Simulation summary

Q: What does PBEsol give for eta-Sn4Au (#68) (uniaxially strained by +3.6% along [100])?
A: The density of states N(E) averaged over approximately E_F ± 0.2 eV is 0.478 states/eV per atom and the applied uniaxial stress (σ > 0 for tension) is 2.180 GPa.

Task: estimate the mBEEF result for SnInAl2Cu2Sc2 (#65) (ε_biax = +0.75% in the (100) plane).
Answer: density of states N(E) averaged over approximately E_F ± 0.2 eV 0.434 states/eV per atom

Task: estimate the LDA result for Al5Cr2V2 (#71) (ε_biax = +2% in the (001) plane) (remark: doubtful).
Answer: density of states N(E) averaged over approximately E_F ± 0.2 eV 0.778 states/eV per atom, spin polarization P close to the Fermi level -3.85 % and largest local spin magnetic moment μ_spin 1.627 μ_B

Q: What does PBEsol+SOC give for Zn2Co4HfGe (#123) (cell parameters taken from HfRu4Zn2Ge)?
A: The density of states N(E) averaged over approximately E_F ± 0.2 eV is 0.636 states/eV per atom, the largest local spin magnetic moment μ_spin is 0.106 μ_B and the maximum absolute local orbital moment is 0.004 μ_B.

Task: estimate the AM05 result for Al3RhNi2 (#156).
Answer: density of states N(E) averaged over approximately E_F ± 0.2 eV 0.580 states/eV per atom

Task: estimate the r2SCAN result for SnCu2Zr (#194) (-3.6% equibiaxial strain in (0001), other strain components zero).
Answer: density of states N(E) averaged over approximately E_F ± 0.2 eV 0.150 states/eV per atom, strain-induced change in total energy 52.12 meV/atom and average in-plane stress (tensile positive) -14.72 GPa

Q: What does MS2 give for AlPdSr2 (#160)?
A: The density of states N(E) averaged over approximately E_F ± 0.2 eV is 0.822 states/eV per atom and the ⟨v_F⟩ is 4.120 10⁵ m/s.

Q: What does BEEF-vdW give for TaCo4Cu (F-43m)?
A: The density of states N(E) averaged over approximately E_F ± 0.2 eV is 1.279 states/eV per atom, the spin polarization P close to the Fermi level is -53.71 % and the largest local spin magnetic moment μ_spin is 0.798 μ_B.

Q: What does SOGGA give for Mo4W2Nb (#12) (pressure: 8 GPa)?
A: The density of states N(E) averaged over approximately E_F ± 0.2 eV is 0.477 states/eV per atom.

Q: What does HSE06 give for SnSbSe2 (#11) (ε_biax = -1.5% in the (001) plane)?
A: The density of states N(E) averaged over approximately E_F ± 0.2 eV is 0.156 states/eV per atom.

Task: estimate the HSE06 result for AgCo2Ru2 (#107) (cell parameters taken from Ru2Co2Cu) (remark: doubtful: it relaxed to a cell whose proportions differ from the given one's by over 8%).
Answer: density of states N(E) averaged over approximately E_F ± 0.2 eV 0.352 states/eV per atom, spin polarization P close to the Fermi level -26.12 % and largest local spin magnetic moment μ_spin 2.277 μ_B

Task: estimate the LDA result for Al2Co3W3 (#155).
Answer: density of states N(E) averaged over approximately E_F ± 0.2 eV 0.853 states/eV per atom

Task: estimate the SCAN+rVV10 result for quaternary Heusler CoFeCrGe (#216) (ε_biax = -1.6% in the (001) plane) (remark: doubtful: the cells may be in different spin or electronic states, so their differences needn't come from the stated change).
Answer: density of states N(E) averaged over approximately E_F ± 0.2 eV 0.430 states/eV per atom, ⟨v_F⟩ 1.955 10⁵ m/s, spin polarization P close to the Fermi level 99.78 % and largest local spin magnetic moment μ_spin 2.309 μ_B

Task: estimate the LAK result for TaHfSi2C4 (#156).
Answer: density of states N(E) averaged over approximately E_F ± 0.2 eV 0.350 states/eV per atom

Task: estimate the PBEsol result for Al2Pd5Y (#139).
Answer: density of states N(E) averaged over approximately E_F ± 0.2 eV 0.266 states/eV per atom

Q: What does HSE06 give for CuMo5 (#12)?
A: The density of states N(E) averaged over approximately E_F ± 0.2 eV is 0.551 states/eV per atom.

Q: What does EV93 give for MoNbS4 (#160)?
A: The density of states N(E) averaged over approximately E_F ± 0.2 eV is 0.450 states/eV per atom.

Q: What does PBEsol give for Rh5PdCe2B2 (#139) (remark: doubtful)?
A: The density of states N(E) averaged over approximately E_F ± 0.2 eV is 1.672 states/eV per atom.

Task: estimate the OFR2 result for Re3Si (#223).
Answer: density of states N(E) averaged over approximately E_F ± 0.2 eV 0.926 states/eV per atom

Task: estimate the LDA result for GaPt6Nb (#123).
Answer: density of states N(E) averaged over approximately E_F ± 0.2 eV 0.324 states/eV per atom

Task: estimate the r2SCAN+D3(BJ) result for HfTe2 (P63mc) (+0.8% biaxial strain in the (0001) plane).
Answer: density of states N(E) averaged over approximately E_F ± 0.2 eV 0.158 states/eV per atom, strain-induced change in total energy 0.959 meV/atom and average in-plane stress (tensile positive) 0.702 GPa

Task: estimate the r2SCAN-L result for Ta5Ti3 (#123).
Answer: density of states N(E) averaged over approximately E_F ± 0.2 eV 1.932 states/eV per atom

Q: What does HSE06 give for Al2Ru3B2 (#65)?
A: The density of states N(E) averaged over approximately E_F ± 0.2 eV is 0.207 states/eV per atom.

Q: What does LDA give for PbAg2BeS4 (#121)?
A: The density of states N(E) averaged over approximately E_F ± 0.2 eV is 0.327 states/eV per atom.